Calculated properties

Q: What does r2SCAN+rVV10 give for a 3-atom Ni cluster on the bare ZrN(100) surface (lowest form found, unreacted with the surface) (remark: this method missed its lab check)?
A: The binding energy per atom relative to isolated adatoms (positive = bound) is 0.42 eV, the excess energy per atom relative to the bulk metal is 1.10 eV and the E_bind per atom, free-atom reference (positive = stable) is 3.75 eV.

Q: What does r2SCAN + Boltzmann transport give for cubic MgCu4In (space group F-43m) (remark: this method missed its lab check)?
A: The electron mean free path at 295 K, ρλ/ρph is 9.73 nm and the current-weighted mean electron scattering length λ_mfp at 295 K is 11.0 nm.